With r²SCAN+rVV10, we obtain for the reaction [C2H5S2]* + HfCl4 → Cl* + [C2H5S2]HfCl3 at a full inhibitor layer of 1,2-ethanedithiol (bound by ethanedithiol + OH* → C2H5S2* + H2O; 3.3 per nm²) on amorphous HfO2 surface with an OH density of 6.7 nm⁻² (1.19 nm² periodic slab model) (remark: an unconfirmed saddle; one patch of a glass that a learned potential made) a reacting Hf-S distance at the transition state (shorter of two) of 2.76 Å, a reacting Hf-S distance at the transition state (longer of two) of 3.57 Å, a reacting Cl-Hf distance at the transition state (shorter of two) of 2.52 Å and a reacting Cl-Hf distance at the transition state (longer of two) of 3.37 Å. With r²SCAN+rVV10, we obtain for the reaction [C8H17S]* + HfCl4 → Cl* + [C8H17S]HfCl3* at a full inhibitor layer of 1-octanethiol (bound by OctSH → C8H17S* + ½ H2; 6.1 per nm²), less one molecule per cell, on clean (110) surface of tungsten (1.48 nm² periodic slab model) a reacting Hf-S distance at the transition state of 2.65 Å, a reacting Hf-Cl distance at the transition state of 3.08 Å and a reacting Cl-W distance at the transition state of 2.46 Å.